Calculated properties

* tetragonal ordered Nb2.5Ta0.5Sn [#115]: GGA-PBEsol V/N 18.2 A^3/atom
* cubic Ca6SnSe2S6 [#225]: r²SCAN effective mass of electrons 0.38 mₑ
* orthorhombic Cs4Au3Ag [#25]: AM05 formation enthalpy -0.17 eV/atom
* orthorhombic TiMoC [#31]: GGA-PBEsol vL (polycrystal) 7.648 km/s, polycrystalline shear wave velocity 4.214 km/s, elastic-constant Debye temperature TD 606.8 K
* tetragonal EuPtAgGe2 [#119]: r²SCAN (remark: not the ground state) polycrystalline shear wave velocity 1.910 km/s, elastic-constant Debye temperature TD 235.3 K
* tetragonal Nb2PtNi [#123]: HSE minimum optical phonon frequency ω_min at the Γ point (imaginary modes negative) 117.4 cm-1
* K3ClBr2 [P-3m1]: optB88-vdW V/N 34.0 A^3/atom
* tetragonal MgBeSe2 [#122]: r²SCAN+D3(BJ)-ATM effective mass of electrons 0.38 mₑ
* BaSrSi4 [Immm]: r²SCAN+D3(BJ)+SOC density of electronic states g(E) within roughly 0.2 eV on either side of the Fermi level 0.494 states/eV per atom
* MgZnO2 [P-3m1], +1% uniaxial strain along [0001], other dimensions held: GGA-PBEsol strain energy per atom 0.827 meV per atom, σ (uniaxial, tension positive) 3.196 GPa
* GeSi5 [I-4m2], -1% uniaxial strain along [110]: r²SCAN calculated bandgap 0.61 eV
* CsZnAs [P63/mmc]: LDA (remark: without LO-TO splitting) ω_max(Γ) 245 cm-1